First-principles data

- LiMnVO4 (Cmcm), gap: HSE06, wavelength: 234, period: 94, width: 28, height: 142: Meep, on r²SCAN+U with the gap of HSE06 wire-grid extinction ratio at 234 nm 24.4 dB, wire-grid transmittance at 234 nm 50 %